DFT results

Formula, Symmetry, Method, Volume [Å³/atom]
Co2GaNi, #216, DFT (PBEsol), 11.1
Te2O3F2, P-1, PET-MAD-S 1.6+D3(BJ) (machine-learned potential), 14.1
AuLa2Si2Zn, #187, PET-OMAD-S (machine-learned potential), 22.2
Al3InP3Sb, #160, r2SCAN meta-GGA, 23.9